DFT results

FeNiRh6 (P4/mmm) by r2SCAN -> reflectivity at 450 nm 74 %, reflectivity at 550 nm 75 %, reflectivity at 633 nm 76 %, reflectivity at 650 nm 76 %
ZrPd6Si4 (P-6m2) by r2SCAN -> reflectivity at 450 nm 47 %, reflectivity at 550 nm 48 %, reflectivity at 633 nm 49 %, reflectivity at 650 nm 50 %
YRu2Ga2C (P4/mmm) by r2SCAN -> reflectivity at 450 nm 42 %, reflectivity at 550 nm 47 %, reflectivity at 633 nm 53 %, reflectivity at 650 nm 54 %
HfNbSn (I4/mmm) by r2SCAN -> reflectivity at 450 nm 49 %, reflectivity at 550 nm 53 %, reflectivity at 633 nm 55 %, reflectivity at 650 nm 54 %
SrMgNiGa (R3m) by r2SCAN -> reflectivity at 450 nm 49 %, reflectivity at 550 nm 56 %, reflectivity at 633 nm 48 %, reflectivity at 650 nm 49 %
Ba4CrTa3O12 (Im-3m) by r²SCAN+U -> reflectivity at 450 nm 10 %, reflectivity at 550 nm 8 %, reflectivity at 633 nm 4 %, reflectivity at 650 nm 3 %
Y3Ag2Ge4 (C2/m) by r2SCAN -> reflectivity at 450 nm 50 %, reflectivity at 550 nm 50 %, reflectivity at 633 nm 51 %, reflectivity at 650 nm 50 %
CaPt2Ge2 (P4/nmm) by r2SCAN -> reflectivity at 450 nm 44 %, reflectivity at 550 nm 63 %, reflectivity at 633 nm 67 %, reflectivity at 650 nm 68 %
Ba2ScTiS6 (R-3m) by r2SCAN -> reflectivity at 450 nm 22 %, reflectivity at 550 nm 24 %, reflectivity at 633 nm 30 %, reflectivity at 650 nm 30 %
Ru2Rh3Pt4 (C2/m) by r2SCAN -> reflectivity at 450 nm 75 %, reflectivity at 550 nm 79 %, reflectivity at 633 nm 79 %, reflectivity at 650 nm 79 %
Sr2Ni2In3 (C2/m) by r2SCAN -> reflectivity at 450 nm 48 %, reflectivity at 550 nm 52 %, reflectivity at 633 nm 53 %, reflectivity at 650 nm 54 %
Y2AgGa (Fm-3m) by r2SCAN -> reflectivity at 450 nm 48 %, reflectivity at 550 nm 45 %, reflectivity at 633 nm 53 %, reflectivity at 650 nm 54 %
Zr3Rh2PdZnIn2 (Amm2) by r2SCAN -> reflectivity at 450 nm 52 %, reflectivity at 550 nm 56 %, reflectivity at 633 nm 53 %, reflectivity at 650 nm 54 %
Y3TiBi5 (P6_3/mcm) by r²SCAN+rVV10 -> reflectivity at 450 nm 52 %, reflectivity at 550 nm 53 %, reflectivity at 633 nm 56 %, reflectivity at 650 nm 57 %
ScRh4ZnGa2 (P4/mmm) by r2SCAN -> reflectivity at 450 nm 44 %, reflectivity at 550 nm 51 %, reflectivity at 633 nm 48 %, reflectivity at 650 nm 48 %
Ni4Rh4Cu (I4/mmm) by r2SCAN -> reflectivity at 450 nm 67 %, reflectivity at 550 nm 71 %, reflectivity at 633 nm 73 %, reflectivity at 650 nm 73 %
NbNiSe3 (P2_1/m) by r²SCAN+rVV10 -> reflectivity at 450 nm 37 %, reflectivity at 550 nm 38 %, reflectivity at 633 nm 42 %, reflectivity at 650 nm 42 %
Mg5InAl (C2/c) by r2SCAN -> reflectivity at 450 nm 86 %, reflectivity at 550 nm 85 %, reflectivity at 633 nm 84 %, reflectivity at 650 nm 84 %
RhIr4 (R-3m) by r2SCAN -> reflectivity at 450 nm 77 %, reflectivity at 550 nm 75 %, reflectivity at 633 nm 76 %, reflectivity at 650 nm 76 %
BaMg7Ag5 (Imm2) by r2SCAN -> reflectivity at 450 nm 67 %, reflectivity at 550 nm 76 %, reflectivity at 633 nm 83 %, reflectivity at 650 nm 83 %
CaAuZnSi2 (I-4m2) by r2SCAN -> reflectivity at 450 nm 48 %, reflectivity at 550 nm 43 %, reflectivity at 633 nm 43 %, reflectivity at 650 nm 43 %
Ta5GaGe2 (I4/mcm) by r2SCAN -> reflectivity at 450 nm 45 %, reflectivity at 550 nm 50 %, reflectivity at 633 nm 51 %, reflectivity at 650 nm 51 %
Sc4GaSnN2 (P-6m2) by r2SCAN -> reflectivity at 450 nm 43 %, reflectivity at 550 nm 51 %, reflectivity at 633 nm 54 %, reflectivity at 650 nm 54 %
La8ZnAl2 (Immm) by r2SCAN -> reflectivity at 450 nm 66 %, reflectivity at 550 nm 68 %, reflectivity at 633 nm 69 %, reflectivity at 650 nm 69 %